compound  symmetry  system  method  remark  harmonic wavenumber [cm-1]
OH-terminated α-cristobalite SiO₂(101) with 4.9 single Si-OH groups per nm²  -  band of the symmetric N-C stretch of CH3 bonded to N (one mode per cell) at the reacting site after the step O-H* + SiMe2(NMe2)2 → O-SiMe2(NMe2)* + HNMe2, computational cell 1.6 nm² in area  rev-vdW-DF2  such values missed their lab check in r2SCAN+rVV10; the product may have lower forms  922
HfO₂ (hafnium oxide)  Pca2₁  complex formed by Hf-site Sr and O-site N, charge +1, at a 3-fold site of O, C1 symmetry, local vibrational mode: the only one  PBEsol at r²SCAN's lattice  its lab check passed, but had no case like this; the structure may be metastable in r2SCAN  935